(CH3)2NNH2(a) → N(CH3)2(a) + NH2(a) on Mo(110) precovered with 1.8 × 10¹⁴ CH2CHCHCH2/cm², in-plane cell area 1.12 nm² by rev-vdW-DF2 (remark: this method missed its lab check on clean surfaces' barriers; the layer has a lower arrangement that the search missed; any barrier to entering the layer is left out) => ETS relative to the gas-phase reactant -1.20 eV
nitrogen substituting for oxygen together with added hydrogen near the amorphous Al2O3/amorphous In3GaZn2O8 interface, at a depth of 6.9 Å in amorphous In3GaZn2O8 from interface 1 by DFT-r2SCAN (remark: one site in one model; the glass itself may hold the carrier; includes a wider rearrangement of the stack; an unsure charge correction; its depth differs with its charge; the same calculation in HSE06 missed its lab check) => E(+6/+5) − EV, with EV of amorphous In3GaZn2O8 0.64 eV, E(+5/0) − EV, with EV of amorphous In3GaZn2O8 0.67 eV
pristine Al(110) after an uptake of 4.4 Br atoms nm⁻², recoil ejection of AlBr from the surface, COM kick to AlBr along the outward normal, E_recoil = 3.15 eV, 7 Al-Al bonds to slab, group's Al at depth 2.31 Å from topmost atom, A_cell = 0.90 nm², T = 0 K, one run by r2SCAN molecular dynamics => peak force opposing AlBr ejection 1.32 eV/Å, Δz(AlBr) at peak force 1.04 Å, off-normal angle of the AlBr trajectory as it gets clear of the surface 11 °, lateral KE of the ejected AlBr as it comes clear 0.00 eV, rovibrational kinetic energy of AlBr as it clears the surface 0.02 eV, kinetic energy of the substrate when the AlBr group clears the surface 0.31 eV
rutile SnO2, Pt substituting for Sn, charge +1, spin 1/2, about D2h symmetry, nucleus: O with 1 Pt at 1.94 Å and 2 Sn at 2.16 Å, 1.94 Å from the atom with the most spin, mean of 2 alike by DFT-HSE06 => ¹⁷O isotropic hyperfine coupling constant -20.0 MHz, anisotropic ¹⁷O hyperfine coupling constant b (A∥ = a + 2b) -34.2 MHz, ¹⁷O nuclear quadrupole coupling e²Qq/h -5.74 MHz, electric field gradient asymmetry parameter 0.36, local spin population from Voronoi analysis 0.207 electrons, site-projected net spin of s character (PAW sphere) 0.004 electrons
Cu (Fm-3m), random distribution of Ru on the Cu sublattice, N_defects/N_sites = 5.8/100, static ions, directional average by LDA + Kubo-Greenwood on PBEsol geometries => residual (zero-temperature) resistivity 57.2 uOhm cm, residual resistivity per unit defect concentration 9.9 μΩ cm per % of sites
Ge on Si's site near the interface of HfO2/SiO2 on Si(001), 1.2 Å into the amorphous SiO2 from interface 2, the first interface of SiO2 with HfO2, at a site bonded to 4 O, Fermi level at the VBM of Si, against Ge and Si by DFT-r2SCAN (remark: one site in one model; not checked against measurements) => defect formation energy E_f for q = 0 3.74 eV
interstitial O near the a-HfO2/a-In2O3 interface, distance to interface 1 = 6.9 Å, in a-In2O3, CN(O) = 2 at q = +2, CN(In) = 4 at q = -2 by DFT-r2SCAN (remark: one site in one model; the glass itself may hold the carrier; its depth differs with its charge; the same calculation in HSE06 missed its lab check) => E(+2/0) − EV, with EV of amorphous In2O3 0.58 eV, E(0/-2) − EV, with EV of amorphous In2O3 1.04 eV
zincblende InP, P-site vacancy complexed with Se substituting for P, charge +1, spin 1/2, about C1 symmetry, nucleus: P with 4 In at 2.54 to 2.57 Å, 6.46 Å from the atom with the most spin by DFT-HSE06 (remark: this charge is never the stable one; the isotropic part lacks core polarization) => smallest-magnitude principal value of the ³¹P hyperfine tensor 119 MHz, median-magnitude eigenvalue of A(³¹P) 121 MHz, largest-magnitude principal value of the ³¹P hyperfine tensor 175 MHz
wurtzite GaN (P63mc), F at an interstitial site complexed with Mn substituting for Ga, -1 charge state, spin-2, near-Cs symmetry by DFT-HSE06 => total fluorine spin population 0.01 electrons, total gallium spin population 0.08 electrons, total manganese spin population 3.78 electrons, total nitrogen spin population 0.13 electrons
Br in place of one N atom in the top plane of the N-terminated ε-TaN(10-11) surface, Br relaxes off the site by r2SCAN+rVV10 on rescaled rev-vdW-DF2 geometries (remark: the same calculation in rev-vdW-DF2 missed its lab check on pure metals) => substitution energy of Br for N, Br from gaseous HBr minus ½ H2, N returned to gaseous NH3 minus 3/2 H2 -0.29 eV, segregation energy relative to the equivalent site 4.8 Å below the surface (negative if this site is favored) -8.17 eV
amorphous oxide with a metal composition of In:Ga:Zn = 1:2:1, O atom (bonded to 2 Ga and 1 Zn; 3.40 Å from the defect) at an O vacancy (charge +2; the missing O was bonded to 2 In and 1 Ga; nearest metals Ga at 2.4 Å, In at 2.4 Å, In at 2.4 Å, Zn at 3.0 Å and In at 3.6 Å) by DFT-r2SCAN (remark: not checked against measurements; a learned potential made the glass; without the cell's charged background, about 0.2 eV higher per unit of positive charge; with the core hole its sign may differ) => initial-state O 1s core-level binding energy shift relative to the O average in the defect-free film 0.31 eV, ΔEB(O 1s, initial state) with respect to the same site in the defect-free cell 0.09 eV
(001) face of silicon (2×1 structure, rest of the surface covered with H), band of the antisymmetric Si-H stretch of SiH3 bonded to Ge (2 modes per cell) at the reacting site after the step SiH4(g) → SiH3* + H* (at the two atoms of one dimer (bare Ge and bare Ge)), in-plane cell area of 2.4 nm² by r2SCAN+rVV10 (remark: not checked against measurements; the product may have lower forms) => infrared intensity I⊥ (per cell, field perpendicular to the surface plane) 5.8 km/mol
net reaction W(C6H6)2(gas) + 6 HCHO(gas) → W(solid) + 6 C2H2(gas) + 6 CO(gas) + 6 H2(gas) by ωB97M-V with measured sublimation enthalpies (remark: this method missed its lab check) => ΔHr at 298 K 10.31 eV
Al1 Ga3 P4 (P-43m), Cl substituting for P, atomically ordered alloy by DFT-HSE06 (remark: may be too deep; a charge may not be stable; a less sure level) => transition level ε(2+/+) measured from the VBM 1.61 eV, transition level ε(2+/+) measured down from the CBM 0.67 eV, transition level ε(+/0) measured from the VBM 1.66 eV, transition level ε(+/0) measured down from the CBM 0.63 eV
Ru(EtCp)2 adsorbed on fluorinated anatase TiO2(101), with 5.2 terminal F and 5.2 bridging F per nm², not dissociated, surface concentration 0.86E14 cm-2 by r2SCAN+rVV10 (remark: the gap nearly closes, so it's sensitive to the cell and method) => net Bader charge of the adsorbate 0.68 e, shift in the local vacuum level above the surface upon adsorption -2.36 eV, unsigned net spin moment of the adsorbate by Hirshfeld population analysis 0.65 μB
intermediate of the gas-phase reaction Hf(N(CH3)2)3Cp + cyclo[NHSiH2NHSiH2] → Hf(NHSiH2NHSiH2N(CH3)2)(N(CH3)2)2Cp, singlet, with both the old and the new bonds, off the path; second reactant: a molecular model of a silazane ring of two Si; surface modeled: silicon nitride by ωB97M-V//ωB97X-D3(BJ) (remark: not checked against measurements; a structure keeps a stray imaginary mode) => enthalpy relative to the separated reactants at 298 K -61.4 kJ mol⁻¹